Simulation summary

bcc Mo(110) / FeB-type TiSi(010) junction, lower crystal first, 14:3 ratio of surface cells, max. strain 1.6%, 1° between close-packed directions of adjacent crystals by LAK + Landauer transport (remark: the same calculation in r2SCAN missed its lab check on sharp joins of pure metals; an idealized interface; a lower structure may exist) => RA 5.29 fΩ m², average probability that an electron coming from the lower Mo is reflected 88.6 %, average electron reflection probability on incidence from the upper TiSi 47.2 %, ballistic Landauer conductance per unit area 0.1284 ×10¹⁵ S/m²
interstitially incorporated Mo in amorphous GeSe2, q = +3, average of the lowest-energy sites of the cells by r²SCAN (remark: a learned potential made the glass; the guest binds to a flaw of the glass in some cells; charge or spin leaves the guest in some cells) => Bader effective charge of Mo, positive for electron loss 1.28 e, net spin moment 1 Bohr magnetons
a free-standing (001) film of 6 cation layers cut from polar orthorhombic (Pca21) HfO2, polar axis c, at +1.5% biaxial strain, bare, faces named by its polarization as cut by r²SCAN+rVV10 (remark: not checked against measurements; the film left that phase as it relaxed, and what it became depends on the search) => mean cation–O bond length for 2-coordinate O on the negatively polarized surface 2.04 angstrom, mean atoms-in-molecules (AIM) charge per O atom bonded to 2 cations at the negative (P−) polar face -1.28 e, mean cation–O bond length for 3-coordinate O on the negatively polarized surface 2.04 angstrom, mean atoms-in-molecules (AIM) charge per O atom bonded to 3 cations at the negative (P−) polar face -1.27 e, mean cation–O bond length for 4-coordinate O on the negatively polarized surface 2.25 angstrom, mean atoms-in-molecules (AIM) charge per O atom bonded to 4 cations at the negative (P−) polar face -1.37 e
gaseous AlOF2, name: difluorooxoaluminium by ωB97M-V//ωB97X-D3(BJ) (remark: not checked against measurements) => ionization energy without geometry relaxation 12.97 eV, adiabatic ionization energy (AIE) 12.04 eV, EA_v 2.89 eV, adiabatic electron affinity (EA_a) 3.35 eV, VDE (anion) 3.78 eV
F adatom layer on NiSi(111) terminated by both Ni and Si atoms, periodic surface cell of 1.16 square nanometres by rev-vdW-DF2 (remark: the surface itself rearranges; may be far too high, as forms that rebuild the surface were set aside) => Φ at 13.8 adsorbates per nm² 7.05 eV, mean atoms-in-molecules (Bader) net charge per adsorbate at 13.8 per square nanometre -0.83 e
GaAs, pair made of silicon replacing arsenic and an interstitial hydrogen atom, charge 0, atom: Si with 1 H at 1.53 Å and 3 Ga at 2.38 Å, part of the defect by HSE06 ΔSCF on r²SCAN geometries (remark: such values missed their lab check; one k-point can split like atoms by about 0.3 eV; the frozen core may make Si's shifts 10 to 20% too large) => Si 2p XPS chemical shift vs. Si on the Ga site (q = +1) -2.09 eV
amorphous InGaZnO4 of low density (5.53 g/cm³) by TASK (remark: a learned potential made the glass; not checked against measurements) => ⟨m_e*⟩ 0.314 m0
gas-phase electron-impact dissociative ionization GeFBr2 + e⁻ → Br⁺ + GeFBr + 2e⁻ by PBE0-D3(BJ)//ωB97X-D3(BJ) (remark: not checked against measurements) => thermodynamic energy threshold E_thr at 0 K 13.21 eV
gas-phase dissociation B(CH2tBu)Cl2⁻ → BCl2 + CH2tBu⁻ by ωB97M-V//ωB97X-D3(BJ) (remark: not checked against measurements) => ΔE_diss(0 K) 4.44 eV
silicon vacancy close to the Si(001)/Si3N4 interface, 1.1 Å into the Si from interface 2, at a site bonded to 2 N + 2 Si, Fermi level at the VBM of Si, against Si by HSE (remark: one site in one model; includes a wider rearrangement of the stack; not converged with the cell's size; not checked against measurements) => E^f (q = +1) 3.43 eV
Al(acac)I2 adsorbed on Al/Co-terminated CoAl(110), acac: acetylacetonate by RPBE//rev-vdW-DF2 (remark: the same calculation in rev-vdW-DF2 missed its lab check; an adsorbate has partly split; some starts fell apart, so it may be short-lived) => energy of adsorption (negative = exothermic) -1.71 eV, formation energy w.r.t. Al(s) + CH4(g) + H2O(g) + HI(g) + H2(g) 0.80 eV
unmodified iridium (111), ordered monolayer of the carboxylic acid C19H38O2 (R-COOH → RCOO* + ½ H2, R = octadecyl), surface density 5.24 molecules per nm², 1 in each cell by rev-vdW-DF2 => total number of gauche linkages in the tails 0 per cell, average number of bonds anchoring the adsorbate to the surface 2 per molecule, avg. bond length, adsorbate O to substrate Ir 2.11 angstrom
MgO, carbon hopping between interstitial positions, path: the lowest for long-range travel, charge 0 by HSE (remark: the supercell may bias an open shell's anisotropy; not checked against measurements) => biaxial strain sensitivity of the activation energy for migration, (001) plane, tension positive, signed minimum over orientations -168 meV/%, biaxial strain sensitivity of the activation energy for migration, (001) plane, tension positive, signed maximum over orientations 70 meV/%, smallest signed change in migration barrier per unit tensile strain over all orientations, uniaxial stress along [110] -127 meV/%, maximum strain derivative of the migration barrier over orientations, uniaxial stress along [110] (tensile strain positive) 33 meV/%
bare Mo(110) slab, bis(cyclopentadienyl)dihydridomolybdenum adsorbed on a full inhibitor layer of butanethiol (bound by BuSH → C4H9S* + ½ H2; 5.9 per nm²), 1.54 nm² periodic slab model by r²SCAN+rVV10 => d_min(H_molecule–H_inhibitor) 2.19 angstrom, height of the precursor's Mo relative to the undisturbed layer's topmost non-H atom 4.1 angstrom, net Bader charge of the adsorbed molecule 0.00 e
gas-phase dissociation InF3(OMe2) → InF3 + Me2O by PBE0-D3(BJ)//ωB97X-D3(BJ) (remark: not checked against measurements) => bond strength (BDE, 0 K) 1.12 eV
the reaction RuO3* → RuO2* + O* on Ru(0001) precovered with 3.9 C per nm², 1.02 nm² cell by r²SCAN+rVV10//rev-vdW-DF2 (remark: the same calculation in rev-vdW-DF2 missed its lab check on clean surfaces' barriers; the search may have missed a lower arrangement of the layer; any barrier to entering the layer is left out) => TS energy vs. gas-phase reactant -4.20 eV
gas-phase reaction Si(CH3)3(OCH3) + cyclo[OSiH2OSiH2] → Si(CH3)3(OSiH2OSiH2OCH3), second reactant: a molecular model of a siloxane ring of two Si; surface modeled: silica by PW6B95-D3(BJ)//ωB97X-D3(BJ) (remark: not checked against measurements) => activation enthalpy ΔH‡ at 298 K for the singlet pathway from isolated reactants 19.4 kJ mol⁻¹
bare anatase-phase TiO2 (101) substrate, surface Ti atom (bonded to 5 O, and to O of the adsorbate; 0.6 Å below the adsorbate-free surface's top heavy atom) beside intact adsorbed MoO2Cl2, at a coverage of 0.86/nm² by r²SCAN ΔSCF on r²SCAN+rVV10 geometries (remark: its lab check passed, but had no case like this; partly dissociated, with a bond stretched by over 18%; its calibration, in a metal, may not carry over; less sure for a transition metal in a compound) => E_B(Ti 2p3/2) (adsorbate-free surface E_vac = 0, calibrated to one experimental line) 463.44 eV
gaseous GaI2⁺, singlet, cation of: gallium diiodide by ωB97X-D3(BJ) => Ga Hirshfeld charge 0.60 e, charge on each iodine atom by Hirshfeld partitioning 0.20 e
orthorhombic Pd2Al [Pnma], r²SCAN geometry, b < a < c setting by GGA-PBEsol => G/A (ballistic) across (001) 0.632 ×10¹⁵ S/m², G/A (ballistic) across (100) 0.442 ×10¹⁵ S/m², G/A (ballistic) across (010) 0.597 ×10¹⁵ S/m², G/A (ballistic) across (110) 0.550 ×10¹⁵ S/m², G/A (ballistic) across (101) 0.504 ×10¹⁵ S/m², G/A (ballistic) across (011) 0.639 ×10¹⁵ S/m²
Si-terminated hexagonal MoSi2(10-11) with adsorbed MoO2Cl2 by rev-vdW-DF2 => longest Mo-O bond length in the adsorbate 1.95 angstrom
OH⁻-mediated Si–N bond breaking in the Si(NH2)2F-NHSiH3 cluster model of silicon nitride in water, 4 additional explicit H₂O, etchant at 1 mol L⁻¹, alternative pathway (associative) rather than the lowest found by PBE0-D3(BJ)/SMD//B3LYP-D4 (remark: this method missed its lab check; ωB97M-V's Si-N barriers are far below those from measured etch rates) => Gibbs energy of activation at 25 °C taken as the largest increase from the reactants or any preceding minimum 56.8 kJ mol⁻¹
gaseous Zr(MeCp)(NEt2)3 by PBE0-D3(BJ) => dipole moment μ 0.62 D, E(HOMO) -5.44 eV, computed HOMO–LUMO gap 5.20 eV, zero-point vibrational correction 1385.8 kJ mol⁻¹, standard molar entropy at 298 K 769 J/(mol K), wavenumber of the strongest IR-active mode in the harmonic approximation 3119 cm^-1
FSG dielectric (SiOF) with [F] = 7 at.% (Si36F8O68), reaction Si-F + H2O → Si-OH + HF of one molecule with one Si-F bond, at one 1.59 Å Si–F bond selected for a low transition-state energy, attacked Si coordinated by 1 F and 3 O, leaving F by 1 Si by r²SCAN on r²SCAN+rVV10 geometries (remark: the same calculation in r2SCAN+rVV10 missed its lab check on reaction energies; the glass is a bond-switching model) => final-state energy relative to the free reactant molecule and pristine glass (by-product in the gas phase, negative if exoergic) 0.34 eV